DFT results

Calculations on conduction electrons in AgMg2InS4 in I-42m, tetragonal with HSE06+SOC yield a Seebeck coefficient at 600 K (doping 1e+18 per cm³) of -402 μV/K, a Seebeck coefficient at 600 K (doping 1e+19 per cm³) of -212 μV/K and a Seebeck coefficient at 600 K (doping 1e+20 per cm³) of -71 μV/K. Calculations on conduction electrons in Ag2BeGeSe4 in I-4, tetragonal with HSE06+SOC yield a Seebeck coefficient at 600 K (doping 1e+18 per cm³) of -361 μV/K, a Seebeck coefficient at 600 K (doping 1e+19 per cm³) of -183 μV/K and a Seebeck coefficient at 600 K (doping 1e+20 per cm³) of -105 μV/K. Calculations on conduction electrons in Ca3(BH4)3(BO3) in Cmc21, orthorhombic with HSE06+SOC yield a Seebeck coefficient at 600 K (doping 1e+18 per cm³) of -575 μV/K, a Seebeck coefficient at 600 K (doping 1e+19 per cm³) of -378 μV/K, a Seebeck coefficient at 600 K (doping 1e+20 per cm³) of -192 μV/K and a Seebeck coefficient at 600 K (doping 1e+21 per cm³) of -59 μV/K. Calculations on p-type carriers in KZn2(BO3)Cl2 in R32, rhombohedral with r2SCAN+SOC yield a Seebeck coefficient at 600 K (doping 1e+18 per cm³) of 736 μV/K, a Seebeck coefficient at 600 K (doping 1e+19 per cm³) of 538 μV/K, a Seebeck coefficient at 600 K (doping 1e+20 per cm³) of 339 μV/K and a Seebeck coefficient at 600 K (doping 1e+21 per cm³) of 143 μV/K. With HSE06+SOC, we obtain for p-type carriers in γ-GeSe a Seebeck coefficient at 600 K (doping 1e+18 per cm³) of -96 μV/K, a Seebeck coefficient at 600 K (doping 1e+19 per cm³) of 51 μV/K and a Seebeck coefficient at 600 K (doping 1e+20 per cm³) of 129 μV/K. With DFT-HSE06, we obtain for conduction electrons in KTbGeS4 in P21, monoclinic a Seebeck coefficient at 600 K (doping 1e+18 per cm³) of -664 μV/K, a Seebeck coefficient at 600 K (doping 1e+19 per cm³) of -466 μV/K, a Seebeck coefficient at 600 K (doping 1e+20 per cm³) of -272 μV/K and a Seebeck coefficient at 600 K (doping 1e+21 per cm³) of -92 μV/K. Calculations on holes in Ag2HgGeTeS3 in Cm with r2SCAN+SOC (remark: The undoped crystal's own electrons and holes change the coefficient by 10 μV/K or more up to 10¹⁸ per cm³ at 300 K, up to 10¹⁹ at 600 K and up to 10²⁰ at 900 K, and the second set's often at heavier doping and lower temperature too. Those values, of which some even have their sign reversed, hang on the gap, and on giving electrons and holes the same relaxation time. r2SCAN usually makes a gap too narrow. HSE06 gives these bands a gap of 0.80 eV) yield a Seebeck coefficient at 600 K (doping 1e+18 per cm³) of -86 μV/K, a Seebeck coefficient at 600 K (doping 1e+19 per cm³) of 318 μV/K, a Seebeck coefficient at 600 K (doping 1e+20 per cm³) of 274 μV/K and a Seebeck coefficient at 600 K (doping 1e+21 per cm³) of 97 μV/K. Calculations on p-type carriers in BaAg2SiSe4 in I222, orthorhombic with HSE06+SOC yield a Seebeck coefficient at 600 K (doping 1e+18 per cm³) of 453 μV/K, a Seebeck coefficient at 600 K (doping 1e+19 per cm³) of 259 μV/K and a Seebeck coefficient at 600 K (doping 1e+20 per cm³) of 98 μV/K. Calculations on p-type carriers in K4BeAs2 in R-3m, rhombohedral with r2SCAN+SOC (remark: The undoped crystal's own electrons and holes change the coefficient by 10 μV/K or more up to 10¹⁸ per cm³ at 900 K, and the second set's often at heavier doping and lower temperature too. Those values hang on the gap, and on giving electrons and holes the same relaxation time. r2SCAN usually makes a gap too narrow. HSE06 gives these bands a gap of 1.55 eV; The holes are so heavy that they may hop rather than move in bands, which the calculation assumes) yield a Seebeck coefficient at 600 K (doping 1e+18 per cm³) of 811 μV/K, a Seebeck coefficient at 600 K (doping 1e+19 per cm³) of 613 μV/K, a Seebeck coefficient at 600 K (doping 1e+20 per cm³) of 414 μV/K and a Seebeck coefficient at 600 K (doping 1e+21 per cm³) of 212 μV/K. With r2SCAN+SOC, we obtain for conduction electrons in ScP3O9 in Cc, monoclinic (remark: The electrons are so heavy that they may hop rather than move in bands, which the calculation assumes) a Seebeck coefficient at 600 K (doping 1e+18 per cm³) of -786 μV/K, a Seebeck coefficient at 600 K (doping 1e+19 per cm³) of -588 μV/K, a Seebeck coefficient at 600 K (doping 1e+20 per cm³) of -389 μV/K and a Seebeck coefficient at 600 K (doping 1e+21 per cm³) of -193 μV/K. Calculations on p-type carriers in Bi2O2(SO3) in P1, triclinic with r2SCAN+SOC yield a Seebeck coefficient at 600 K (doping 1e+18 per cm³) of 617 μV/K, a Seebeck coefficient at 600 K (doping 1e+19 per cm³) of 419 μV/K, a Seebeck coefficient at 600 K (doping 1e+20 per cm³) of 229 μV/K and a Seebeck coefficient at 600 K (doping 1e+21 per cm³) of 89 μV/K. Calculations on electrons in CoSc7Br12 in R-3 with r2SCAN+SOC (remark: The undoped crystal's own electrons and holes change the coefficient by 10 μV/K or more up to 10²⁰ per cm³ at 300 K, up to 10²¹ at 600 K and up to 10²¹ at 900 K, and the second set's often at heavier doping and lower temperature too. Those values, of which some even have their sign reversed, hang on the gap, and on giving electrons and holes the same relaxation time. r2SCAN usually makes a gap too narrow. HSE06 gives these bands a gap of 0.64 eV; The electrons are so heavy that they may hop rather than move in bands, which the calculation assumes) yield a Seebeck coefficient at 600 K (doping 1e+18 per cm³) of 157 μV/K, a Seebeck coefficient at 600 K (doping 1e+19 per cm³) of 154 μV/K, a Seebeck coefficient at 600 K (doping 1e+20 per cm³) of 121 μV/K and a Seebeck coefficient at 600 K (doping 1e+21 per cm³) of -74 μV/K.